Computed values

Calculations on the (100) tetragonal Y₂HfRh₂ surface (space group P4/mbm) (10.4 Å slab) with vdW-DF-cx (remark: doubtful: it includes the strain energy of another functional's geometry) yield a surface energy σ of 2.15 J/m^2.

With r2SCAN+SOC, we obtain for a neutral Zn-on-Pt antisite in ScPt2Zn3 (space group P6/mmm) (36-atom cell, from the pure elements) a defect formation energy of 0.84 eV.

Calculations on tetragonal Ta₂NbRu₃ (space group P4/mmm) with PET-MAD-S 1.6 (machine-learned potential) yield a heat of formation of -0.33 eV atom⁻¹.

Calculations on a neutral O vacancy in LiO (space group P42/mnm) (32-atom cell, Li-rich) with r²SCAN yield a defect formation energy of -2.27 eV.

With r²SCAN, we obtain for hexagonal Be₂Hf (space group P6/mmm) a N(E) within ~0.2 eV of E_F of 0.487 states/eV per atom and an average Fermi velocity of 5.577 10⁵ m/s.

Calculations on the (010) monoclinic Ba₃MoO₆ surface (space group C2/m) (9.1 Å slab) with HSE06 (remark: doubtful: the cells may differ in a second way, such as a distortion that only some of them made, so their differences needn't come from the stated change) yield a surface energy σ of 0.79 J/m^2.

With r2SCAN+D3(BJ), we obtain for a two-dimensional (2D) nanosheet of orthorhombic ordered InSe₀.₅S₀.₅ (space group Pmn2₁) (N = 2 layers) a calculated minimum direct band gap of 1.678 eV.

Calculations on the (100) surface of CaRhSi (space group P4/nmm) (8.2 Å film) with LDA yield a N(E) within ~0.2 eV of E_F of 0.578 states/eV per atom.

Calculations on tetragonal NbVB (space group I4/mmm) with r2SCAN+D3(BJ) yield an atomic volume of 11.9 Å^3/atom.

With r2SCAN+SOC, we obtain for the point defect S_As (site 1 of 5) in monoclinic In₇As₅Sb₂ (space group Cm) (1 out of 15) (remark: doubtful: it includes the strain energy of another functional's geometry) a substitution energy of -0.06 eV.

Calculations on rhombohedral HfTi₇C₄N₄ (space group R3m) with GGA-PBEsol yield a N(E) within ~0.4 eV of E_F of 0.290 states/eV per atom.

With HSE06, we obtain for the (100) surface of Mg4CuZn (space group I422) (9.8 Å film) (remark: doubtful: it includes the strain energy of another functional's geometry) a surface energy σ of 0.97 J/m^2.

With r²SCAN, we obtain for orthorhombic BaSrLa₂Cu₂S₆ (space group Amm2) (remark: doubtful: the cell and its end members may not have kept one structure) a BaLaCuS₃–SrLaCuS₃ mixing energy (Cmcm endmembers as reference) of 3.944 meV/atom.

With HSE12s, we obtain for the (112̄0) hexagonal NaBeP surface (space group P6̄m2) (9.1 Å slab) a calculated minimum direct band gap of 1.692 eV.

With GGA-PBEsol, we obtain for the (112̄0) hexagonal NaSe surface (space group P6₃/mmc) (4.7 Å slab) a surface energy σ of 0.32 J/m^2.

With GGA-PBEsol, we obtain for the point defect Sr_Zn⁰ (4-fold site) in tetragonal Sr₂Zn₃Ga₄Ge (space group P4̄m2) (30 atoms/cell) a N(E) within ~0.4 eV of E_F of 0.312 states/eV per atom.

With GGA-PBEsol, we obtain for the (101) surface of Sc3GeN (space group P4/mbm) (7.1 Å film) a surface energy σ of 1.69 J/m^2.

Calculations on the point defect As_S in tetragonal MgS (space group P4₂/mnm) (1 out of 16) with r2SCAN+SOC yield a net spin magnetisation per cell of 0.996 Bohr magnetons, a max. atomic spin moment m_s of 0.348 Bohr magnetons and a magnitude of the largest atomic orbital magnetic moment of 0.027 Bohr magnetons.

Calculations on vanadium on the zinc site in rock-salt ZnO (space group Fm3̄m) (doped with 12.5% vanadium) with WC (remark: doubtful: the moment doesn't fit the electron count, so bands are partly filled on this k-mesh) yield a calculated largest E_g near the Fermi energy of 1.073 eV and a calculated HOMO-LUMO energy gap ΔE_HL of 0.000 eV. Experiment gives undoped ZnO (hexagonal) a band gap of 3.2 eV (300 K, direct).

With PBEsol+SOC, we obtain for the (101̄0) hexagonal Ti₂FeAl₃ surface (space group P6₃/mmc) (4.4 Å slab) a N(E) within ~0.2 eV of E_F of 0.906 states/eV per atom, a max. atomic spin moment m_s of 0.488 Bohr magnetons and a magnitude of the largest atomic orbital magnetic moment of 0.016 Bohr magnetons.

With GGA-PBEsol, we obtain for orthorhombic ordered InP₀.₄Sb₀.₆ (space group Immm) a K_0 of 63 GPa.

With r²SCAN, we obtain for the (010) surface of TiAl2 (space group Pmmn) (3.7 Å film) a surface energy σ of 1.64 J/m^2.

Calculations on Hf substituting for Zn in wurtzite ZnS (space group P63mc) (1 in 18) with r²SCAN (remark: doubtful: the moment doesn't fit the electron count, so bands are partly filled on this k-mesh) yield a net spin magnetisation per cell of 1.75 Bohr magnetons and a max. atomic spin moment m_s of 0.760 Bohr magnetons.

With GGA-PBEsol, we obtain for the (110) tetragonal Sc₅Pd₄Al surface (space group P4/mmm) (4.6 Å slab) (remark: doubtful) a N(E) within ~0.2 eV of E_F of 0.861 states/eV per atom.